{"formula": "Mg2ScNbO6 (magnesium scandium niobium oxide)", "sg": "R3, #146", "case": "Ru_Nb center, sublattice concentration 1/4", "xc": "HSE", "calculated largest energy gap near the Fermi level [eV]": 2.975, "calculated HOMO-LUMO gap [eV]": 2.975, "net spin magnetic moment per cell [μ_B]": 3, "maximum spin magnetic moment on a single atom [μ_B]": 1.871}
{"formula": "Bi3Sb2Te2(1 1 0)", "sg": "C2/m, #12", "case": "film 8.5 angstroms in thickness", "xc": "GGA-PBEsol", "electronic DOS in a window of about ±0.2 eV centered on the Fermi energy [states/eV per atom]": 0.381}
{"formula": "UAsTe", "sg": "P4/nmm", "case": "(100) surface, 6.1 Å film", "xc": "PBEsol+SOC", "electronic DOS in a window of about ±0.2 eV centered on the Fermi energy [states/eV per atom]": 2.001, "maximum spin magnetic moment on a single atom [μ_B]": 2.087, "magnitude of the largest atomic orbital magnetic moment [μ_B]": 2.838}
{"formula": "ZrVCN", "sg": "R-3m, #166", "case": "Va_C^0 center, simulation box of 32 atoms", "xc": "GGA-PBEsol", "remark": "doubtful: the average over energy may be far from the value at the Fermi level itself, and can even change the other way", "electronic DOS in a window of about ±0.4 eV centered on the Fermi energy [states/eV per atom]": 0.467}